Within PBEsol+SOC, Al3PtNb2 (R-3m) is found to have an average DOS within approximately ±0.2 eV of the Fermi level of 0.506 states/eV per atom.
Within MACE-MPA-0 (machine-learned potential), VWZn (P3m1) is found to have a lowest zone-centre optic mode frequency (negative when imaginary) of 96.73 cm^-1.
NaPb2GaO4 (I-42m) was studied in vdW-DF3-opt1, where its average volume per atom equals 17 Å^3/atom.
AuPd2Ta (I4/mmm) (with the lattice vectors of TaPd2Cu) was studied in EAM (force field) (remark: doubtful: it relaxed to a cell whose proportions differ from the given one's by over 8%), where its elastic constant C11 equals 380.0 GPa, its elastic constant C12 equals 380.2 GPa, its elastic constant C13 equals 258.2 GPa, its elastic constant C33 equals 344.9 GPa and its elastic constant C44 equals 76.57 GPa.
AuCuZn4 (C2/m) was studied in DFT (r2SCAN), where its bulk modulus B_0 equals 122 GPa.
Within DFT (r2SCAN), FeCu3C6N6 (P-31m) (on the lattice of FeAg3C6N6) is found to have a calculated E_gap of 0.0 eV.
ordered Mg0.8Zn0.2S (R3m) (-1.5% [11-20] uniaxial strain) was studied in DFT (r2SCAN), where its electron effective mass equals 0.27 mₑ.
Nb2Se (P4/nmm) (+2% biaxial strain in the (001) plane, other dimensions held) was studied in HSE06+D3(BJ), where its average DOS within approximately ±0.2 eV of the Fermi level equals 0.418 states/eV per atom, its E_strain equals 17.77 meV atom⁻¹ and its average in-plane stress (σ_xx + σ_yy)/2 (tensile > 0) equals 8.163 GPa.
Within SevenNet-l3i5 (machine-learned potential), Pb2CaO5 (C2/c) (remark: without LO-TO splitting) is found to have a highest phonon wavenumber at q = 0 (without LO–TO splitting) of 603 cm^-1.
Na3Ag3As2 (R-3m) (+2.4% uniaxial strain along [1-100]) was studied in TASK, where its calculated E_gap equals 1.2 eV.
VCaS3 (Pnma) was studied in DFT (r2SCAN), where its net magnetization equals 0.2 μB per atom.
Within MACE-MPA-0 (machine-learned potential), Fe3Ge (Fm-3m) (+2% biaxial strain in the (110) plane) is found to have an E_strain of 9.412 meV atom⁻¹ and an average in-plane stress (σ_xx + σ_yy)/2 (tensile > 0) of 6.003 GPa.
brookite titanium dioxide (Pbca) ([010], [001] shear strain component = +4.5%) was studied in SCAN, where its electron effective mass equals 1.56 mₑ. Experiment gives unstrained TiO2 (anatase, I41/amd) an electron mass of 1 m_e (approximate).
cesium hexachlorotantalate (CsTaCl6) (F-43m) was studied in hybrid DFT (HSE06), where its calculated E_gap equals 4.2 eV.
Within DFT (PBEsol), AlCr4Mo (F-43m) (+0.75% [110] uniaxial strain) is found to have an average volume per atom of 13 Å^3/atom.
Within DFT (r2SCAN), TaPt2S6 (C2/m) (with the lattice vectors of Zr2TaS6) is found to have an average DOS within approximately ±0.2 eV of the Fermi level of 0.526 states/eV per atom.
ordered W0.5Mo2.5Al (P-4m2) was studied in PET-OMat-S (machine-learned potential), where its elastic constant C44 equals 95.12 GPa, its polycrystalline Poisson's ratio ν (Hill average) equals 0.273, its longitudinal wave velocity of the polycrystalline aggregate equals 6.217 km s⁻¹, its polycrystalline transverse sound velocity equals 3.472 km s⁻¹ and its θ_D^el equals 463.4 K.
Within DFT (PBEsol), zinc antimonate (ZnSb2O6) (C2/m) (remark: doubtful) is found to have a harmonic mean of the directional hole effective masses of 1.446 mₑ.
Within DFT (r2SCAN), Sn4AgCu3Zr2 (C222) is found to have an average volume per atom of 20 Å^3/atom.
C6Al2Cl10N2S4 (P-1) (under 2 GPa pressure) was studied in PBEsol+D3(BJ) (remark: doubtful), where its electron effective mass equals 1.79 mₑ.
Within hybrid DFT (HSE06), La4SbP2Se (P2/m) (remark: without LO-TO splitting) is found to have a highest phonon wavenumber at q = 0 (without LO–TO splitting) of 254 cm^-1.
Within DFT (PBEsol), Cs2InI5 (P4/mmm) is found to have a G_Hill of 3.37 GPa, an E_Hill of 9.05 GPa, an elastic constant C11 of 20.05 GPa, an elastic constant C12 of 1.62 GPa and an elastic constant C13 of 3.61 GPa.
MgSiBi2 (P4/mmm) was studied in hybrid DFT (HSE06) (remark: doubtful: it includes the strain energy of another functional's geometry), where its E_form equals 0.3 eV/atom.
Fr2KI3 (P-3m1) (P-3m1 order with 33% unlike pairs) was studied in DFT (PBEsol), where its average volume per atom equals 53 Å^3/atom.